Calculated properties

Sc₂Pd₃Au₄ in C2/m
functional: DFT (r2SCAN)
electronic DOS in a window of about ±0.2 eV centered on the Fermi energy: 0.476 states/eV per atom

Nb₄Au in Fmmm, under uniaxial strain of +2.4% in the [001] direction, other dimensions fixed
functional: DFT (r2SCAN)
electronic DOS in a window of about ±0.2 eV centered on the Fermi energy: 0.875 states/eV per atom
ΔE vs. the undeformed cell: 7.051 meV per atom
tension-positive uniaxial stress: 5.943 GPa